Calculated properties

| compound | space group | functional | ρ [g/cm3] | energy relative to competing phases [meV atom⁻¹] | E$_{coh}$ per atom [eV per atom] |
|---|---|---|---|---|---|
| BaSi$_4$O$_9$ | P321, no. 150 | r2SCAN | 3.98 | 30 | 6.39 |